Crystal; Symmetry; System; Method; Remark; Computed electronic band gap [eV]
LiRhF4; Cmmm, #65; uniaxial strain ∥ [010]: +2.4%; SG4; -; 1.1
Cd3Hg2Se5; I-4m2; -; MS1; doubtful: the gap is so narrow that the bands may be crossed or inverted; 0.1
VTi2SiC4; P3m1, #156; uniaxial strain ∥ [11-20]: -1%; DFT-PBEsol; -; 0.0
ordered Cd0.5Zn0.5S0.25Se0.75; R3m, #160; -; evGW0@r²SCAN; -; 1.8
TiZrVSe6; R3, #146; same cell size and shape as TiZrSnSe6; r²SCAN+SOC; -; 0.0
HfPdCuSi2; I-4m2, #119; -; LAK; -; 0.0
Al4NPBi2; Pm, #6; -; HSEsol; -; 0.0
matlockite-type BaFCl; P4/nmm, #129; shear strain of +1.2% between the [001] and [110] directions; hybrid DFT (HSE06); -; 6.8
orthorhombic lanthanum yttrium oxide; -; +2.4% isotropic strain within the (001) plane; evGW0@PBEsol; -; 7.8
WTaRuNi; Pmmm, #47; same cell size and shape as WMoRuNi; WC; -; 0.0
Cu2Zn3; R-3m, #166; -; MS-B86bl; -; 0.0
ordered Mg0.25Zn0.25Hg0.5S; I-42m, #121; same cell size and shape as MgCdHg2S4; HISS; -; 2.1